DFT results

threefold-coordinated Ge atom with one dangling bond and three Ge neighbours, near the interface between SiO2 and Ge(001), 1.1 Å into the Ge from interface 2, total charge 0, reaction: Ge• + HF → Ge-F + H
functional: r²SCAN+rVV10 + transition-state theory with a kT/h prefactor
remark: one path at one site in one model; a route with other bond changes is lower; not checked against measurements
log10 of the zero-point-corrected forward rate per second (at 125 °C): -10.9
log10 of the zero-point-corrected forward rate per second (at 400 °C): -1.0
log10 of the zero-point-corrected reverse rate per second (at 125 °C): 8.5
log10 of the zero-point-corrected reverse rate per second (at 400 °C): 10.6